compound  symmetry  system  functional  remark  result
surface reaction Al(CH3CH(CH3)O)(CH3)2(ads) → Al(CH3)2(ads) + CH3CH(CH3)O(ads) on Al-terminated γ-TiAl(110)  -  -  rev-vdW-DF2  this method puts whole depositions too far uphill  reaction energy (each species adsorbed separately) 0.48 eV
TiCl4* + H* -> TiCl3* + HCl* step on the Si-terminated C54-TiSi2(111) slab  -  -  rev-vdW-DF2  -  Ti-Cl distance in the transition state (breaking bond) 3.06 Å; Cl-H distance in the transition state (forming bond) 1.35 Å; magnitude of the transition state's imaginary frequency (rigid slab) 43 cm-1; net Bader charge on the adsorbate in the transition state -0.19 e; zero-point correction to the forward barrier -0.01 eV
alpha-gallium nitride  -  P–Ga defect pair (P_N–Ga_i), charge +1, atom: Ga with 2 N at 1.90 to 2.18 Å, 4 Ga at 2.24 to 2.62 Å and 1 P at 2.32 Å, part of the defect  r2SCAN ΔSCF  such values missed their lab check, which had only other elements  core-level Ga 2p binding-energy shift (relative to the perfect crystal) 0.43 eV; initial-state part of the Ga 2p shift (relative to the perfect crystal) 1.07 eV; final-state (screening) part of the Ga 2p shift (relative to the perfect crystal) -0.64 eV
layer of P adatoms on the (111) surface of Pt  -  lateral cell area: 1.29 nm²  RPBE//rev-vdW-DF2  -  mean formation energy per adsorbate (0.8 per nm², against PH3(g) and H2(g)) -1.87 eV; mean formation energy per adsorbate (2.3 per nm², against PH3(g) and H2(g)) -1.75 eV; mean formation energy per adsorbate (4.7 per nm², against PH3(g) and H2(g)) -1.61 eV; mean formation energy per adsorbate (5.4 per nm², against PH3(g) and H2(g)) -1.50 eV; mean formation energy per adsorbate (6.2 per nm², against PH3(g) and H2(g)) -1.36 eV; mean formation energy per adsorbate (7.0 per nm², against PH3(g) and H2(g)) -1.23 eV
reaction IrO2I(g) + e⁻ → IrOI⁺(g) + O(g) + 2e⁻  -  -  PBE0-D3(BJ)//ωB97X-D3(BJ)  not checked against measurements; a ground state's spin is unsure  thermochemical threshold energy at 0 K 14.26 eV
process Al(acac)I_ad → AlI_ad + acac_ad on Al3Sc(111) (mixed Al/Sc termination)  -  acac: acetylacetonate  optB88-vdW//rev-vdW-DF2  this method puts whole depositions too far uphill  reaction energy (each species adsorbed separately) 0.37 eV
pair of neutral Co and Rb atoms in vacuum  -  lowest-lying state found, central collision (b = 0), energy in the centre-of-mass frame  scalar-relativistic Hartree-Fock  not checked against measurements  distance of closest approach (at 3000 eV) 0.404 Å
vacuum-separated Hf0.5Zr0.5O2 (111) slab containing 5 cation layers and constructed from the monoclinic structure (space group P21/c)  -  alternating Hf and Zr planes, 4 O replaced by NH per 49 Å² cell on each surface  r2SCAN+rVV10  not checked against measurements; sensitive to the arrangement of H  change from the bulk in the spacing between cation layers 1 and 2 (counted from the face with the higher vacuum level) -1.3 %; change from the bulk in the spacing between cation layers 2 and 3 (counted from the face with the higher vacuum level) 0.0 %; change from the bulk in the spacing between cation layers 3 and 4 (counted from the face with the higher vacuum level) 0.0 %; change from the bulk in the spacing between cation layers 4 and 5 (counted from the face with the higher vacuum level) -1.3 %
dimerized Si(100) (2×1) fully covered by OH/H pairs, one per dimer, with the OH groups in line along one side of the row  -  O atom (in C5H2F6O2; bonded to H and C; accepting an H bond from O, donating an H bond to O) of reacted hexafluoroacetylacetone (enol) (inserted into a surface Si-Si bond), coverage = 0.85/nm2  HSE06 ΔSCF on r2SCAN+rVV10 geometries  its lab check passed, but had no case like this; other products may be lower  core-level O 1s binding energy (from the vacuum level of the adsorbate-free surface, calibrated to one measured line) 538.26 eV
a-SiO2 surface, OH coverage 4.1 nm⁻²  -  reaction O-SiHMe2* + H2O → O-SiMe2(OH)* + H2 (co-reactant's ligand exchange; following O-H* + SiH2Me2 → O-SiHMe2* + H2; the grafted Si is bonded to one O of the surface), lateral cell area of 1.45 nm²  transition-state theory on HSE06-D3(BJ)//r2SCAN+rVV10  r2SCAN+rVV10 missed its lab check on barriers; one patch of a glass that a learned potential made  log10 of the rate of crossing the barrier in s⁻¹ (from the gas at 1 Torr, per free site, 100 °C) -10.7; log10 of the rate of crossing the barrier in s⁻¹ (from the gas at 1 Torr, per free site, 200 °C) -8.4; log10 of the rate of crossing the barrier in s⁻¹ (from the gas at 1 Torr, per free site, 300 °C) -6.8; log10 of the rate of crossing the barrier in s⁻¹ (from the gas at 1 Torr, per free site, 400 °C) -5.7; log10 of the rate constant of crossing the barrier in s⁻¹ (from the adsorbed state, 100 °C) -6.3; log10 of the rate constant of crossing the barrier in s⁻¹ (from the adsorbed state, 200 °C) -2.8
gas-phase reaction IrCl3 + SiH4 → IrHCl2 + SiH3Cl  -  -  PBE0-D3(BJ)  not checked against measurements  reaction enthalpy at 298 K -98.2 kJ/mol; reaction entropy at 298 K and 1 bar 12 J/(mol K)
gas-phase dissociative attachment (e + IrCl(PF3)2 → PF3⁻ + IrCl(PF3))  -  -  B2GP-PLYP-D3(BJ)//ωB97X-D3(BJ)  not checked against measurements; includes a large, rough spin-orbit shift  thermochemical threshold energy at 0 K 3.25 eV
Si3N4  -  recoiling N atom, β-Si3N4 structure, off the threefold axes, bonded to 3 Si, 182-atom cell at 0 K, kicked along [0.21 -0.78 0.57 1], 27° from pointing at a bonded neighbour, on a line that passes 0.8 Å from the Si atom 1.5 Å ahead, one trajectory after a recoil of 24.8 eV  r2SCAN molecular dynamics  -  kinetic energy of the struck atom (at 25.95 fs) 3.01 eV; kinetic energy of the struck atom (at 39.89 fs) 0.73 eV; kinetic energy of the struck atom (at 60.31 fs) 0.16 eV; kinetic energy of the struck atom (at 87.08 fs) 0.88 eV; kinetic energy of the struck atom (at 130.41 fs) 0.14 eV; kinetic energy of the struck atom (at 194.42 fs) 0.14 eV
amorphous oxide with a metal composition of In:Ga:Zn = 4:2:3  -  O atom (bonded to 2 In and 2 Zn; 3.84 Å from the defect) at interstitial H (charge -1; as a hydroxyl; nearest metals Zn at 2.3 Å, Ga at 2.5 Å, Zn at 2.6 Å, In at 2.8 Å and Zn at 2.9 Å)  HSE06 on r2SCAN geometries  such values missed their lab check; a learned potential made the glass; it may ionize in a larger cell; metals trap two of the electrons, and in HSE06 such forms are almost never as stable as charge +1; includes a lasting rearrangement of the glass  quadrupole coupling C_Q of ¹⁷O 2.54 MHz
GaAs (F-43m) with Cd on 6.25% of the Ga sites (1.4×10²¹ cm⁻³)  -  periodic array of neutral dopants, at the undoped r2SCAN lattice, no spin-orbit coupling  DFT-r2SCAN  the same calculation in HSE06 missed its lab check  rise of the absorption edge (undoped host with as many holes in rigid bands) 0.641 eV; optical effective mass (undoped host with as many holes in rigid bands) 0.435 m_e; unscreened plasma energy (undoped host with as many holes in rigid bands) 2.09 eV
Hf-substituted GaN in the rocksalt structure (cation-site occupancy: 12.5% Hf, 4.17% compensating vacancies)  -  zero external stress, random alloy modelled by one Ga40Hf6N48 SQS  DFT-PBEsol  not checked against measurements  lattice constant a 4.281 Å
gaseous ScHEt2⁺  -  doublet, cation of: diethylhydridoscandium  ωB97X-D3(BJ)  -  Sc-H distance (center to ligand) 1.777 Å; shortest Sc-C distance (center to ligand) 2.067 Å; longest Sc-C distance (center to ligand) 2.508 Å; C-Sc-C angle 118 degrees; smallest C-Sc-H angle 112 degrees; largest C-Sc-H angle 120 degrees
wurtzite Al0.67Sc0.33N doped with 16.7% Ga on the cation sites  -  (0001) film, εxx = εyy = +1%, single SQS cell (Al24Sc16Ga8N48), lowest unconstrained switching pathway found, 48 f.u. switched  r2SCAN+rVV10  -  volume per cation site (at the transition state) 23.67 Å³; c/a ratio (at the transition state) 1.518; calculated band gap (at the transition state) 3.16 eV
*CH3C(CH3)(O)NC(CH3)N → *CH3C(CH3)NC(CH3)N + *O over Cu(111)  -  -  harmonic transition-state theory on RPBE//rev-vdW-DF2  -  log10 of the forward rate constant in s⁻¹ (200 °C) 4.6; log10 of the forward rate constant in s⁻¹ (300 °C) 6.0; log10 of the forward rate constant in s⁻¹ (400 °C) 7.1; log10 of the backward rate constant in s⁻¹ (300 °C, per site at unit coverages) 3.4
Ge  Fd-3m  under a constant hydrostatic tension of 2 GPa, in tension along [100], other stresses relaxed, stress and strain counted from the hydrostatic state  DFT-r2SCAN  -  strain enthalpy (at 30% tensile strain) 469.3 meV/atom; strain enthalpy (at 32.5% tensile strain) 522.8 meV/atom
a 4-atom Au cluster on monolayer WS2  -  lowest heaped or upright form  r2SCAN+rVV10  -  shortest Au-Au distance within the cluster 2.52 Å; shortest distance to a surface S atom 2.26 Å; net Bader charge on the cluster -0.11 e; net Hirshfeld spin moment on the cluster 0.0 μB; adhesion energy against the free cluster frozen in this shape (positive if bound) 2.59 eV
bilayer of PtSSe (S-Pt-Se from the bottom) on H-MoTe2 in AbA CbA stacking  -  atomic planes listed from the bottom, A/B/C for anions, layers strained to share one in-plane unit cell  optB86b-vdW  not checked against measurements; sensitive to the choice of valence shells  energy relative to AbA BaC stacking 0.33 meV per unit cell; interlayer spacing between the facing atomic planes 2.987 Å
SiF3-NH2 + H3O⁺ acid hydrolysis reaction in water (Si–N cleavage, silicon nitride cluster model)  -  1 M etchant, 3 more waters treated explicitly, associative channel  PBE0-D3(BJ)/SMD//B3LYP-D4  this method missed its lab check; the change with temperature is unreliable; probably too high, as the hydronium must stay beside the bond; ωB97M-V's Si-N barriers are far below those from measured etch rates  log10 of the Eyring rate per bond in s⁻¹ (80 °C, 1 mol/L of etchant) 2.9; log10 of the Eyring rate per bond in s⁻¹ (160 °C, 1 mol/L of etchant) 2.9
gaseous GaH(OtBu)  -  name: (tert-butoxo)hydridogallium  PBE0-D3(BJ)//ωB97X-D3(BJ)  not checked against measurements  vertical ionization energy 7.73 eV; adiabatic ionization energy 6.71 eV; vertical electron affinity 0.93 eV; adiabatic electron affinity 1.44 eV; anion vertical detachment energy 1.91 eV
formation of SiCl* and iPr-amd* from SiClN(C(CH3)(NCH(CH3)2))(CH(CH3)2)* on the NiSi(111) surface terminated by Ni and Si atoms  -  iPr-amd: N,N'-diisopropylacetamidinate  harmonic transition-state theory on r2SCAN+rVV10//rev-vdW-DF2  the same calculation in rev-vdW-DF2 missed its lab check on barriers  log10 of the backward rate constant in s⁻¹ (300 °C, per site at unit coverages) -2.3
non-crystalline Ga-Zn oxide of metal composition Ga:Zn = 2:1  -  O atom (bonded to 2 Ga and 1 Zn; 3.74 Å from the defect) at interstitial H (charge -1; as a hydroxyl; nearest metals Ga at 2.5 Å, Ga at 2.5 Å, Zn at 2.6 Å, Zn at 2.7 Å and Ga at 3.1 Å)  DFT-r2SCAN  not checked against measurements; a learned potential made the glass; metals trap two of the electrons, and in HSE06 such forms are almost never as stable as charge +1; includes a lasting rearrangement of the glass; without the cell's charged background, about 0.2 eV higher per unit of positive charge; with the core hole its sign may differ  initial-state O 1s binding-energy shift (relative to its element's mean in the defect-free film) -0.14 eV; initial-state O 1s binding-energy shift (relative to the same atom without the defect) 0.02 eV
decomposition of H2O* to OH* + H* over Al/Ni-terminated NiAl(110) in the presence of preadsorbed atomic oxygen (10.7 atoms/nm²)  -  lateral cell area: 0.94 nm²  r2SCAN+rVV10//rev-vdW-DF2  the same calculation in rev-vdW-DF2 missed its lab check on clean surfaces' barriers; the barrier may be too high, as the path starts above the reactants' lowest state; the surface itself rearranges  energy of the transition state less that on the clean surface, both relative to the gas -0.27 eV
gaseous WO2Br⁺  -  singlet, cation of: bromodioxotungsten  ωB97X-D3(BJ)  -  harmonic wavenumber (mode 1 of 6 in ascending order) 200 cm-1; harmonic wavenumber (mode 2 of 6 in ascending order) 202 cm-1; harmonic wavenumber (mode 3 of 6 in ascending order) 325 cm-1; harmonic wavenumber (mode 4 of 6 in ascending order) 398 cm-1; harmonic wavenumber (mode 5 of 6 in ascending order) 1074 cm-1; harmonic wavenumber (mode 6 of 6 in ascending order) 1131 cm-1
zincblende cadmium sulfide  F-43m  substitutional O on the S site (O_S)  r2SCAN with HSE06 band edges  -  only stable charge 0.00 e
the reaction HF* → F* + H* on Al/Co-terminated CoAl(110)  -  -  RPBE//rev-vdW-DF2  not checked against measurements  reaction energy (each species adsorbed separately) -1.01 eV
Ru(0001) (clean surface)  -  reaction HfCp(NMe2)3 → C11H22HfN3* + H* (by C-H scission; HfCp(NMe2)3 = (cyclopentadienyl)tris(dimethylamido)hafnium) at a full inhibitor layer of benzotriazole (bound by benzotriazole → C6H5N3*; 1.9 per nm²), less one molecule per cell,, supercell area 1.57 nm², p_gas = 10 Pa  transition-state theory on r2SCAN+rVV10  not checked against measurements; a spectator ligand has slipped on or left its metal; assumes that the H is carried off; with estimated vibrations  log10 of the net rate per site in s⁻¹, ignoring competing reactions (150 °C) 4.1; log10 of the net rate per site in s⁻¹, ignoring competing reactions (250 °C) 4.1; log10 of the net rate per site in s⁻¹, ignoring competing reactions (350 °C) 3.9
clean (100) surface of TiN  -  surface Ti atom (bonded to 5 N, and to F of the adsorbate; 0.1 Å below the adsorbate-free surface's top heavy atom) beside reacted hexafluoroacetylacetone (enol) (split into C5H2F5O2 (on Ti) and F (on Ti)), coverage = 0.86/nm2  r2SCAN on r2SCAN+rVV10 geometries  other products may be lower  Bader charge of Ti (ground state) 1.86 e; Bader charge of Ti (with the core hole, counting its charge) 1.49 e